First-principles data

SnTe0.25Se0.75 (space group Pnma, No. 62), disordered solid solution
functional: HSE06
Eg to the CB edge at Γ: 1.07 eV
band gap from the valence band maximum to the conduction band edge near k = (0, 0, 0.37): 1.38 eV

Cu3AsS3.583Se0.417 (space group I-42m, No. 121), disordered solid solution
functional: HSE06
band gap from the valence band maximum to the conduction band edge near k = (0.02, 0, 0): 0.77 eV